compound, symmetry, system, functional, remark, result
subsurface interstitial F under the Mo(100) surface, -, "the most weakly bound atom of an adsorbed layer of 10.1 F atoms/nm² (8 per cell), with the others left on the surface, most stable site 2.15 to 4.3 Å deep", rev-vdW-DF2, -, height of F above the clean surface's top atoms -2.78 Å; distance from F to the nearest Mo 2.05 Å; distance from F to the nearest other F of the layer 5.18 Å; Bader charge of F -0.81 e
gas-phase reaction Hf(MeCp)2(CH3)2 + SiH3OSiOSiH3 → Hf(Si(CH3)(OSiH3)2)(MeCp)2(CH3), -, "second reactant: a molecular model of a twofold Si, which is a silylene; surface modeled: silica", ωB97M-V//ωB97X-D3(BJ), not checked against measurements, "activation enthalpy at 298 K (from separated reactants, singlet path) -20.0 kJ/mol"
amorphous phase of In-Ga-Zn-O with 3:1:1 cation stoichiometry, -, "O atom (bonded to 3 In and 1 Ga; 2.60 Å from the defect) at an O vacancy with one H 2.8 Å away (charge -1; as H on metal; the missing O was bonded to 3 In and 1 Ga; the metals nearest to the vacant site are Ga at 1.4 Å, In at 2.0 Å, In at 2.5 Å, In at 3.6 Å and Ga at 3.9 Å)", r2SCAN, "such values missed their lab check; a learned potential made the glass; metals trap two of the electrons, and in HSE06 such forms are almost never as stable as charge +1", quadrupole coupling C_Q of ¹⁷O -2.78 MHz; field-gradient asymmetry η 0.45
reaction AlH3(N(CH3)3)* → AlH2(N(CH3)3)* + H* on Al-terminated RuAl(100) precovered with 2.5 Me-amd per nm², -, "1.61 nm² cell, Me-amd: N,N'-dimethylacetamidinate", rev-vdW-DF2, this method missed its lab check on clean surfaces' barriers; the clean surface's cell may differ in width, "energy of the transition state less that on the clean surface, both relative to the gas 0.43 eV"
reaction in which H₂O₂ in water oxidizes the germanium–silicon bond of the SiGe model cluster Ge(SiH₃)(OH)F-SiH₃, -, "3 further explicit waters, etchant at 1 mol/L, multistep oxidation", ωB97M-V/C-PCM//B3LYP-D4, this method missed its lab check, "Gibbs energy of the reactant complex relative to the separated reactants (25 °C) 20.7 kJ/mol; Gibbs energy of the first intermediate relative to the separated reactants (with the bond whole, 25 °C) 72.4 kJ/mol; Gibbs energy of the second intermediate relative to the separated reactants (with the bond broken and nothing in its place, 25 °C) 16.3 kJ/mol; Gibbs energy of the third transition state relative to the separated reactants (Ge-O forms, O-O breaks and 3 H transfers, 25 °C) 62.3 kJ/mol; Gibbs energy of the product complex relative to the separated reactants (25 °C) -436.8 kJ/mol"
amorphous oxide of In and Ga in the atomic ratio 2:1, -, "O atom (bonded to 2 In and 1 Ga; 3.27 Å from the defect) at interstitial H (charge +1; as a hydroxyl; nearest metals In at 2.5 Å, In at 2.5 Å, In at 2.8 Å, In at 3.0 Å and In at 3.1 Å)", HSE06 on r²SCAN geometries, such values missed their lab check; a learned potential made the glass, quadrupole coupling C_Q of ¹⁷O 3.22 MHz
La₂Si₂O₇ with an amorphous structure, -, "one H2 molecule, at one cell's bottleneck, in a ring of 2 La, 3 Si and 5 O atoms, centred 0.85 Å from the nearest atom of the undisturbed glass, closest contact H to O 2.03 Å", PBE0-D3(BJ) on r²SCAN+rVV10 geometries, not checked against measurements; a learned potential made the glass; bonds of the glass change, "barrier to permeation (highest point of the easiest path through the glass, relative to the free gas) 0.86 eV; barrier to diffusion (highest point of the easiest path through the glass, relative to the lowest site) 1.02 eV"
near-interfacial dangling bond on a C atom that replaces a top-layer Si and bonds to three other C atoms in SiO₂-covered polar-face 4H-SiC (model 4), -, "0.9 Å into the 4H-SiC from interface 1, the Si face, (0001), of 4H-SiC against SiO2, total charge 0, reaction: C-Cl + H2O → C-OH + HCl", r²SCAN+rVV10, one path at one site in one model; an end point may not be fully relaxed; the path dips below its start; not checked against measurements, energy of the initial state relative to the neutral passivated site alone and H2O in the gas 0.14 eV
α-cristobalite SiO2(101) with 4.9 single silanols per nm², -, "band of the Si-O stretch of OH bonded to Si (mixed with the motion of the slab's own bonds; the higher in wavenumber of 2 such; one mode per cell) at the reacting site after the step O-H* + Hf(MeCp)2Me(OMe) → O-Hf(MeCp)2(OMe)* + CH4, 1.6 nm² cell", r²SCAN+rVV10, the product may have lower forms, share of the named motion in the band 70 %
"two-layer MoSSe stack with atomic planes Se, Mo, S, S, Mo, Se from bottom to top, in AbA AbA stacking", -, "under a vertical pressure of 2 GPa, sites lettered from the bottom, anions in capitals", r²SCAN+rVV10, not checked against measurements, energy (enthalpy) relative to AbA BcB stacking 142.82 meV per unit cell; interlayer spacing between the facing atomic planes 3.448 Å
a bilayer of WSiGeN4 (N-Ge-N-W-N-Si-N from the bottom) on WSi2N4 in AbBcBbA AbBcBbA stacking, -, "sites lettered from the bottom, anions in capitals, strained to a common lattice", optB86b-vdW, not checked against measurements, energy relative to AbBcBbA BcCaCcB stacking 62.56 meV per unit cell; interlayer spacing between the facing atomic planes 3.423 Å; electrostatic potential step (vacuum above minus below) 528.2 mV
amorphous Ga2O3, -, "Ga atom (with a share of the trapped electrons; neighbours O at 1.89, 2.02, 2.10 and 2.10 Å; nearest metal Ga at 2.54 Å; 1.51 Å from the defect) at an O vacancy holding one H (charge -1; as H on metal; the missing O was bonded to 3 Ga; nearest metals Ga at 1.4 Å, Ga at 1.5 Å, Ga at 2.6 Å, Ga at 2.8 Å and Ga at 3.4 Å)", r2SCAN, a learned potential made the glass; the structure isn't a minimum in HSE06; metals trap two of the electrons, gain of s electrons in the atom's sphere (relative to the same atom without the defect) 0.09
"bare Ge(100), with buckled dimers (p(2×2))", -, "S atom (bonded to 2 C) of intact adsorbed thiophene, coverage 0.78 per nm²", PBEsol ΔSCF on r²SCAN+rVV10 geometries, "its lab check passed, but had no case like this; less sure, as electrons probably drifted into a level that the hole pulls down", "core-level S 2p3/2 binding energy (from the vacuum level of the adsorbate-free surface, calibrated to one measured line) 167.56 eV"
"Si(110), with one H on each top Si atom", -, "etch step (*Si)(*SiH)2Si• + C2F6(g) → (*Si)(*SiH)2SiF + CF3(CF2)(g) (the dangling bond taking F from C2F6), 1.25 nm² cell", HSE06-D3(BJ)//r²SCAN+rVV10 with a ωB97M-V cluster correction, not checked against measurements, "adsorption energy before reaction (negative if bound) -0.15 eV; reaction energy (from the separated reactants to the separated products) -0.42 eV; reaction energy (from the separated reactants to the adsorbed products, before desorption) -0.63 eV; desorption energy of the gaseous product 0.21 eV"
regular O atom near the interface of SiO2 on Si0.5Ge0.5(001) strained to Si, -, "0.5 Å into the amorphous SiO2 from interface 1, total charge +1, reaction: H in a bond of the channel → H on the interface's O", HSE06, one path at one site in one model; not checked against measurements, reverse barrier 1.35 eV
MgO, -, "vanadium replacing Mg, net spin 2 μB at charge +1 and 3 μB at charge 0", DD-r²SCAN, such values missed their lab check, vertical emission energy if radiative (electron capture at charge +1) 2.68 eV; vertical photoionization energy (electron release from charge 0) 5.41 eV; vertical emission energy if radiative (hole capture at charge 0) 3.21 eV; vertical photoionization energy (hole release from charge +1) 5.94 eV
amorphous phase of In-Ga-Zn-O with 2:3:1 cation stoichiometry, -, "Ga atom (bonded to 4 O; 3.50 Å from the defect) at interstitial H (charge +1; as a hydroxyl; nearest metals Ga at 2.4 Å, Ga at 2.5 Å, In at 2.7 Å, Ga at 2.9 Å and Ga at 3.0 Å)", r2SCAN, such values missed their lab check; a learned potential made the glass, quadrupole coupling C_Q of ⁷¹Ga 8.6 MHz; field-gradient asymmetry η 0.28
V_O with added S near the a-HfO₂/a-InGaZnO₄ interface, -, 0.0 Å into the amorphous HfO2 from interface 1, HSE06, one site in one model; includes a wider rearrangement of the stack; a lower structure may be missing; not checked against measurements, binding energy (positive if bound) relative to a free S atom (charge +2 before and after) 2.32 eV; binding energy (positive if bound) relative to a free S atom (Fermi level at the CBM of amorphous InGaZnO4) 3.21 eV
GaN, -, "Be–Sc complex (Beᵢ–Sc_Ga), charge +2, atom: Sc with 4 N at 2.05 to 2.16 Å, part of the defect", r²SCAN ΔSCF, "such values missed their lab check, which had only other elements", core-level Sc 2p binding-energy shift (relative to Sc on Ga's site at charge 0) 1.11 eV; initial-state part of the Sc 2p shift (relative to Sc on Ga's site at charge 0) 1.16 eV; final-state (screening) part of the Sc 2p shift (relative to Sc on Ga's site at charge 0) -0.05 eV
MoP, "P6̄m2, no. 187", "vacancy-assisted Ir migration, on Mo's site, paired with a vacancy of Mo, rich limits set by the pure elements or spontaneous vacancies, ignoring other compounds", optB86b-vdW on r²SCAN geometries, the same calculation in r2SCAN missed its lab check; a structure wasn't relaxed in its final electronic state; a saddle isn't fully relaxed; an upper bound; diffusion in real samples may be far faster, activation energy of diffusion with equilibrium vacancies (Mo-rich) 5.83 eV; activation energy of diffusion with equilibrium vacancies (P-rich) 4.46 eV
amorphous oxide of Ga and Zn in the atomic ratio 1:5, -, "O atom (bonded to 4 Zn; 3.07 Å from the defect) at interstitial H (charge +1; as a hydroxyl; nearest metals Zn at 2.4 Å, Zn at 2.4 Å, Zn at 2.5 Å, Zn at 2.6 Å and Zn at 2.8 Å)", r2SCAN, "not checked against measurements; a learned potential made the glass; includes a lasting rearrangement of the glass; without the cell's charged background, about 0.2 eV higher per unit of positive charge; with the core hole its sign may differ", initial-state O 1s binding-energy shift (relative to its element's mean in the defect-free film) -0.80 eV; initial-state O 1s binding-energy shift (relative to the same atom without the defect) -0.56 eV
HfSiO4, I41/amd, "Si on Hf's site next to Ti on Hf's site, charge 0, atom: Si with 5 O at 1.72 to 1.91 Å and 1 Si at 2.55 Å, part of the defect", PBEsol ΔSCF on r²SCAN geometries, such values missed their lab check; the frozen core may make Si's shifts 10 to 20% too large, core-level Si 2p binding-energy shift (relative to the perfect crystal) 2.15 eV
amorphous indium gallium zinc oxide (In:Ga:Zn = 5:1:6 in atomic ratio) with interstitial hydrogen, -, 162-atom sample no. 7, r²SCAN + transition-state theory, "a learned potential made the glass; the activation energy is too high, to judge by measurements", "log10 of the defect's diffusivity in cm²/s (at 200 °C, Fermi level at the conduction band minimum, with trapping at charge -1) -12.9"
"H/In₂O₃(111) (bixbyite, 6.8 atoms nm⁻² adsorbed on the clean surface)", -, 1.78 nm² cell, r²SCAN+rVV10, "a rebuilt layer, which a real surface needn't reach; electrons probably enter the slab's conduction band, so it's sensitive to the cell and method", number of broken back bonds in the cell 13
tetragonal (P42/nmc) ZrO2 with Mg on 6.25% of the cation sites and Ta on 12.5% of the cation sites, -, "stress-free, one quasi-random Zr26Ta4Mg2O64 cell", r²SCAN+rVV10, -, mean Born effective charge of Ta 6.32 e; mean Born effective charge of Zr 5.41 e; mean Born effective charge of Mg 2.34 e; mean Born effective charge of O -2.67 e
the reaction CH3CHCH3* → CH3CCH3* + H* on Al/Cu-terminated η2-CuAl(001) (axes b < c < a), -, -, rev-vdW-DF2, -, C-H distance in the transition state (breaking bond) 2.23 Å; magnitude of the transition state's imaginary frequency (rigid slab) 380 cm-1; net Bader charge on the adsorbate in the transition state -1.19 e; zero-point correction to the forward barrier -0.20 eV
amorphous In-Ga oxide (In:Ga = 1:2), -, "O atom (bonded to 2 In and 2 Ga; 3.17 Å from the defect) at an O vacancy (charge 0; the missing O was bonded to 3 Ga; nearest metals Ga at 1.6 Å, Ga at 1.7 Å, Ga at 2.3 Å, Ga at 2.9 Å and Ga at 3.1 Å)", HSE06 on r²SCAN geometries, such values missed their lab check; a learned potential made the glass, quadrupole coupling C_Q of ¹⁷O 2.06 MHz
Sn-O bond breaking by HF(aq) in SnO₂ modeled as a Sn(OH)₃-OSn(OH)₃ cluster, -, "4 further explicit waters, etchant at 1 mol/L, a path on which the metal first binds the new group", ωB97M-V/C-PCM//B3LYP-D4, "this method missed its lab check; includes the metal's uptake of water; the metal may hold too few waters; forms with a further bridge, which can be much lower, were left out", Gibbs energy of the product complex relative to the separated reactants (25 °C) -120.7 kJ/mol
AlCo, "Pm3̄m, no. 221", "Br bound to the Al vacancy, Br next to 8 Co and 6 Al, including the vacancy's formation, Br taken from Br2 gas, removed Al referred to the pure element", r²SCAN+rVV10 on rescaled r²SCAN geometries, "not checked against measurements; run without spin, though r2SCAN would give the crystal moments", solution energy (without zero-point energy) 5.96 eV; solution energy (with zero-point energy from r2SCAN) 5.97 eV
single Ag atom adsorbed at a close-packed step of Pt(100), -, -, transition-state theory on PBEsol with r²SCAN+rVV10's prefactor, the same calculation in r2SCAN+rVV10 missed its lab check on barriers, rate per path of descending the step by a hop (25 °C) 10 s⁻¹; rate per path of descending the step by a hop (100 °C) 2000 s⁻¹; rate per path of descending the step by a hop (250 °C) 800000 s⁻¹; rate per path of descending the step by a hop (400 °C) 2.2e+07 s⁻¹
amorphous oxide of In and Zn in the atomic ratio 1:3, -, "Zn atom (bonded to 4 O; 1.99 Å from the defect) at an O vacancy (charge +2; the missing O was bonded to 4 Zn; nearest metals Zn at 1.8 Å, Zn at 1.9 Å, Zn at 2.0 Å, Zn at 2.1 Å and Zn at 3.0 Å)", r2SCAN, such values missed their lab check; a learned potential made the glass, quadrupole coupling C_Q of ⁶⁷Zn -14.0 MHz; field-gradient asymmetry η 0.80
"InGaZnO₄ (amorphous, quench rate = 3 K/ps)", -, "O atom (bonded to 2 In and 2 Zn; 3.25 Å from the defect) at an O vacancy (charge +2; the missing O was bonded to 1 Ga and 2 Zn; nearest metals Zn at 2.1 Å, Ga at 2.1 Å, Zn at 2.9 Å, In at 2.9 Å and Ga at 3.1 Å)", r2SCAN, "not checked against measurements; a learned potential made the glass; includes a lasting rearrangement of the glass; without the cell's charged background, about 0.2 eV higher per unit of positive charge; with the core hole its sign may differ", initial-state O 1s binding-energy shift (relative to its element's mean in the defect-free film) 0.33 eV; initial-state O 1s binding-energy shift (relative to the same atom without the defect) 0.03 eV